| crystal | symmetry | case | theory | remark | result |
|---|---|---|---|---|---|
| GaAlNa₂Se₄ | I4̄2m | - | r2SCAN meta-GGA | - | lowest zone-center optical phonon frequency (negative if imaginary) 66.39 1/cm; average high-frequency dielectric constant 5.375; direction-averaged n(0) 2.318; ne − no 0.262 |
| calcium chloride iodide | C2/m | - | vdW-DF3-opt1 | doubtful | electron band mass 1.01 m_0 |
| RbCs₃Fr₂H₆ | Cm | - | DD-PBE0 | - | calculated Eg (direct) 4.415 eV |
| Sc2CS | P63/mmc | - | vdW-DF-cx | - | DOS near EF (about ±0.2 eV) 0.072 states/eV per atom |
| Nb₄Ta₃ | I4/mmm | +1.5% biaxial strain in the (110) plane | HSEsol | - | volume 17.7 Å³ per atom |
| AuInSn | P63mc | - | DFT (PBEsol) | - | formation enthalpy -0.15 eV per atom |
| SnMgCl₆ | R3̄ | - | GW (G0W0 from r2SCAN) | - | calculated Eg (direct) 4.825 eV |
| RhLa₂ | R3̄m | - | PET-MAD-S 1.6 (machine-learned potential) | - | formation enthalpy -0.66 eV per atom |
| MnZnO₃ | R3̄ | - | r2SCAN meta-GGA | - | lowest zone-center optical phonon frequency (negative if imaginary) 140.2 1/cm |
| RbNaAuSb | Ama2 | - | r2SCAN+D4 | without LO-TO splitting | top zone-centre optical mode 183 1/cm |
| PtTi | Cmcm | - | HISS | - | calculated bandgap 0.00 eV |
| In₂ZnNi₆Sc₃ | Immm | - | HISS | - | DOS near EF (about ±0.4 eV) 0.440 states/eV per atom; mixing energy relative to ScNi₂In and ScNi₂Zn in the Fm3̄m structure 7.543 meV/atom |
| wolframite-type nickel tungsten oxide | - | +0.75% biaxial strain in the (010) plane | LDA+U | not the ground state | magnetic moment per atom 0.33 μ_B/atom |
| half-Heusler PtHfGe | - | - | DFT-LDA | - | mh* (harmonic average over directions) 0.355 m_0 |
| AuPS2 | Pm | -1% biaxial strain in the (100) plane | vdW-DF2 | without LO-TO splitting | top zone-centre optical mode 528 1/cm |
| cubic CaSiO3 perovskite | Pm-3m | +4.5% biaxial strain in the (110) plane | optPBE-vdW | - | lowest zone-center optical phonon frequency (negative if imaginary) 94.66 1/cm |
| Pt4AgCu5 | Pmmm | - | DFT (PBEsol) | - | θD^el 296.1 K |
| AuTiHf | P4/nmm | - | HISS+SOC | - | volume 18.4 Å³ per atom |
| rhombohedral perovskite lanthanum gallium oxide | - | -1% uniaxial strain along [0001] | DFT (PBEsol) | - | energy difference ΔE with respect to the unstrained lattice 1.047 meV/atom; σ (uniaxial, tension positive) -2.646 GPa |
| ordered Mg₀.₅Zn₀.₅Te | I4̄2d | +1% biaxial strain in the (110) plane, other dimensions held | DFT (PBEsol) | - | calculated bandgap 1.66 eV |
| MoAs2 | C2/m | started as C2/m | PBEsol+SOC | - | DOS near EF (about ±0.2 eV) 0.361 states/eV per atom |
| ordered CSi₀.₅Ge₁.₅ | Imm2 | - | HSE06 hybrid DFT | - | DOS near EF (about ±0.2 eV) 0.114 states/eV per atom |
| Cs2NaZnF6 | Fm-3m | - | HSEsol | - | lowest zone-center optical phonon frequency (negative if imaginary) -308.9 1/cm |
| Co₂BaF₆ | P3̄1m | +2.4% uniaxial strain along [11-20], other dimensions held | DFT (PBEsol) | - | magnetic moment per atom 0.67 μ_B/atom |